Calculated properties

Within DFT-r2SCAN, Mg2Ag3Ga3 (Pmmm) is found to have a formation energy from the elements of -0.1 eV per atom.
ordered NbTe$_{1.5}$S$_{0.5}$ (P3m1, no. 156) was studied in r2SCAN+rVV10, where its local magnetic moment on S equals 0.04 Bohr magnetons.
Within DFT-r2SCAN, Mn$_{3}$VZr$_{2}$ (R-3m, no. 166) is found to have a mean Bader charge on zirconium atoms of 1.13 e, a mean Bader charge on vanadium atoms of 0.02 e and a mean Bader charge on manganese atoms of -0.76 e.
Within DFT-r2SCAN, Ag$_{5}$Ca (F-43m, no. 216) is found to have a volume-normalized absorption cross section of a small nanosphere in water (400–700 nm) of 41 μm²/μm³ and a volume-normalized absorption cross section of a small nanosphere in water (700–1350 nm) of 2.8 μm²/μm³.